First-principles data

Sc2ZnSiO6 (R3) was studied in LDA+U (remark: without LO-TO splitting), where its top zone-centre optical mode equals 718 cm^-1.